Ge7C in P-43m, neutral Ge vacancy (next to 1 C), 32-atom cell, C-rich / r2SCAN meta-GGA / formation enthalpy: 2.25 eV
Lu6RuO12 in R-3, neutral Li interstitial, 38-atom cell, from the pure elements / r2SCAN meta-GGA / formation enthalpy: -2.78 eV